Computed values

An added Si atom (bonded to 3 C at 1.88 to 1.95 Å and 1 Si at 2.58 Å; 2.6 Å into the 4H-SiC from the interface) at Si on C's site (charge +2; 2.6 Å into the 4H-SiC from the interface) in a stack of SiO2-covered 4H-SiC(11-20) was studied in PBEsol ΔSCF on HSE06 geometries (remark: atoms' shifts narrowly missed their lab check; one small model of the interface; includes a wider rearrangement of the stack; atoms move off their sites; the frozen core made Si's shifts 12% too large in test molecules), where its final-state contribution to the Si 2p core-level shift relative to the mean line inside defect-free 4H-SiC equals -0.42 eV.